First-principles data

We ran r2SCAN+D3(BJ) on a nanosheet of indium gallium selenide (InGaSe₂) (remark: doubtful) and found that its ionisation energy is 6.11 eV.
We ran rev-vdW-DF2 on a nanosheet of tin selenide (SnSe₂) (parallel-stacked bilayer, Se on top of Sn) and found that its ionisation energy is 6.11 eV.
When a nanosheet of gallium selenide (GaSe) (2L, θ = 180°, Se atop Ga) is calculated with r2SCAN+D3(BJ), the ionisation energy is 5.71 eV.
We ran rev-vdW-DF2 on a nanosheet of GeSc₂Se₂Te₂ (parallel-stacked bilayer, Se on top of Te) (remark: doubtful) and found that its ionisation energy is 5.38 eV.
When a nanosheet of tungsten sulfide (WS₂) (two monolayers in the same orientation, sulfur above sulfur) is calculated with PBE+D3(BJ), the ionisation energy is 5.49 eV.
When a nanosheet of cadmium bromide (CdBr₂) (two stacked monolayers, same orientation, bromine above deeper-lying bromine) is calculated with HSEsol, the ionisation energy is 8.08 eV.
When a sheet of Al2TeSe (two layers, parallel, Se over Te) is calculated with PBEsol+D3(BJ) (remark: doubtful), the ionisation energy is 5.09 eV.
When a nanosheet of BiSbTe₃ is calculated with PBEsol+D3(BJ), the ionisation energy is 5.07 eV.
We ran vdW-DF-cx on a nanosheet of manganese bismuth telluride (MnBi₂Te₄) (two monolayers in the same orientation, tellurium above tellurium) and found that its ionisation energy is 4.58 eV.
We ran DFT-HSE06 on a nanosheet of MoSSe (remark: doubtful) and found that its ionisation energy is 6.39 eV.
When a nanosheet of tungsten telluride (WTe₂) (bilayer, 180° twist, Te above a hollow site) is calculated with DFT (LDA), the ionisation energy is 4.96 eV.
When a sheet of GaTe (two layers, turned 180°, Te over Te) is calculated with PBE+D3(BJ), the ionisation energy is 5.03 eV.
When a nanosheet of indium gallium telluride (InGaTe₂) (bilayer, 180° twist, Te above a hollow site) is calculated with HSE06@PBE (remark: doubtful), the ionisation energy is 5.03 eV.
We ran DFT (LDA) on a nanosheet of hafnium selenide (HfSe₂) (bilayer, 180° twist, Se above subsurface Se) (remark: doubtful) and found that its ionisation energy is 5.46 eV.
When a nanosheet of tin sulfide (SnS₂) (two stacked monolayers, same orientation, sulfur above deeper-lying sulfur) is calculated with MS2, the ionisation energy is 7.01 eV.
When a sheet of SbGaSe2Te is calculated with DFT (LDA) (remark: doubtful), the ionisation energy is 4.67 eV.
When a nanosheet of indium sulfide (InS) (bilayer, 180° twist, S above a hollow site) is calculated with BLYP, the ionisation energy is 5.87 eV.
We ran DFT (LDA) on a nanosheet of molybdenum sulfide (MoS₂) (two monolayers in the same orientation, sulfur above sulfur) and found that its ionisation energy is 5.91 eV.
We ran PBEsol+D3(BJ) on a nanosheet of BeSiCS (2L, θ = 180°, S atop C) (remark: doubtful: the smearing may have much effect on the result) and found that its ionisation energy is 4.59 eV.
We ran DFT-PBE on a nanosheet of GeSb₂Se₄ (remark: doubtful) and found that its ionisation energy is 5.60 eV.
We ran PBE+D3(BJ) on a nanosheet of SnSiCS (180°-twisted bilayer, Sn-on-Sn stacking) (remark: doubtful) and found that its ionisation energy is 3.68 eV.
When a nanosheet of BiSbSeTe₂ is calculated with HSE06@PBE (remark: doubtful), the ionisation energy is 5.71 eV.
When a nanosheet of Ge₂SbBiSe₅ is calculated with RPBE (remark: doubtful), the ionisation energy is 5.00 eV.
When a nanosheet of Ga₂SeS (parallel-stacked bilayer, Se on top of Ga) is calculated with DFT (LDA) (remark: doubtful), the ionisation energy is 5.93 eV.
When a sheet of ZrS2 is calculated with DFT-r2SCAN, the ionisation energy is 6.71 eV.
We ran PBE+D3(BJ) on a sheet of PtS2 (two layers, parallel, S over Pt) and found that its ionisation energy is 5.86 eV.
When a nanosheet of InScSTe₂ (two monolayers stacked with a 180° twist, sulfur above deeper-lying tellurium) is calculated with HSEsol (remark: doubtful), the ionisation energy is 5.43 eV.
We ran PBE+D3(BJ) on a nanosheet of MoSeTe (2L, θ = 180°, Te atop Mo) (remark: doubtful) and found that its ionisation energy is 5.44 eV.
We ran PBE+D3(BJ) on a nanosheet of bismuth sulfide (Bi₂S₃) (parallel-stacked bilayer, S on top of Bi) and found that its ionisation energy is 6.11 eV.
When a nanosheet of magnesium chloride (MgCl₂) (two monolayers in the same orientation, chlorine above chlorine) is calculated with PBE+D4, the ionisation energy is 8.22 eV.
We ran DFT (LDA) on a nanosheet of bismuth telluride (Bi₂Te₃) (180°-twisted bilayer, Te-on-Te stacking) and found that its ionisation energy is 5.30 eV.
When a sheet of InGaS2 (two layers, turned 180°, S over In) is calculated with PBE+D3 (remark: doubtful), the ionisation energy is 6.33 eV.